First-principles data

We ran AM05 on Hf2MnPt9 (space group P4/mmm) (spins ferromagnetic) (remark: doubtful: it includes the strain energy of another functional's geometry) and found that its energy of formation is -0.85 eV per atom.